Compound  Symmetry  System  Method  Remark  Result
benzaldehyde adsorbed on α-cristobalite SiO2(101) with 2.4 OSiMe3 and 2.4 OH per nm²  -  associative (non-dissociative) adsorption at 0.61 nm⁻²  RPBE-D3//r2SCAN+rVV10  not checked against measurements; distant slab atoms move, so it may depend on the cell's size; one of several forms of this termination; at best metastable, as a reacted form is lower in r2SCAN+rVV10  E_ad (negative values indicate attraction to the surface) -0.69 eV
an isolated pair of neutral K and Sr atoms  -  lowest electronic state found, head-on collision, by centre-of-mass energy  scalar-relativistic r2SCAN  not checked against measurements  classical turning point at 1 eV 2.851 Å; classical turning point at 3 eV 2.294 Å; classical turning point at 10 eV 1.824 Å; classical turning point at 30 eV 1.458 Å; classical turning point at 100 eV 1.097 Å; classical turning point at 300 eV 0.815 Å
Si2N2O  Cmc21  Cu on Si's site, charge -1, spin 1, about C1 symmetry, nucleus: Cu with 1 O at 1.82 Å and 3 N at 1.87 to 1.91 Å, part of the defect and with the most spin  DD-PBE0 on HSE06 geometries  transition-metal guests' couplings missed their lab check; much of the isotropic part may be the PAW potential's error; the orbital term is left out, and may be large  isotropic hyperfine coupling constant a_iso for ⁶³Cu -233 MHz
gaseous Nb(NtBu)H2  -  name: (tert-butylimido)dihydridoniobium  CCSD(T)//ωB97X-D3(BJ)  not checked against measurements  IP_vert 7.05 eV; EA_vert 0.49 eV; EA_adiab 1.07 eV; VDE (anion) 1.45 eV
CaNi2Ge2  I4/mmm  r2SCAN structure  LAK + Boltzmann transport with a constant mean free path  the same calculation in r2SCAN missed its lab check  n_H(295 K) from the magnitude of the mean Hall coefficient 13.2 ×10²² cm⁻³; carrier Hall mobility normalised to a mean free path of 1 nm at 295 K 0.483 cm2/V·s
interstitial H in a non-crystalline In-Ga-Zn mixed oxide (In:Ga:Zn = 1:2:1 by moles of metal)  -  model 5 (171 atoms/cell), Fermi level at E_C, reservoir ½H2  r²SCAN  a learned potential made the glass; the activation energy is too high, to judge by measurements  sum of the lowest formation energy and the long-range migration barrier, charge +1 0.33 eV
amorphous In-Ga-Zn-O (In:Ga:Zn = 2:1:2)  -  Zn atom (bonded to 4 O at 1.86 to 2.11 Å), pristine, quenched model 4  r2SCAN with semicore states  such values missed their lab check; a learned potential made the glass  ⁶⁷Zn quadrupolar coupling constant C_Q -25.2 MHz
gaseous GeF3  -  name: trifluorogermyl radical  ωB97M-V without VV10//ωB97X-D3(BJ)  not checked against measurements  rotationally averaged electronic polarisability in the static limit 4.41 Å³